Computed values

Crystal, System, Theory, Remark, ¹⁷O C_Q [MHz]
amorphous InGaZnO4 (cooled at 270 K/ps), "O atom (bonded to 3 In and 1 Zn; 3.20 Å from the defect) at an O vacancy holding one H (charge -1; as H on metal; the missing O was bonded to 1 In, 1 Ga and 1 Zn; nearest metals Zn at 1.6 Å, In at 2.0 Å, Ga at 2.5 Å, Zn at 3.1 Å and Zn at 3.5 Å)", HSE06 on r2SCAN geometries, "such values missed their lab check; a learned potential made the glass; it may ionize in a larger cell; metals trap two of the electrons, and in HSE06 such forms are almost never as stable as charge +1; includes a lasting rearrangement of the glass", -1.56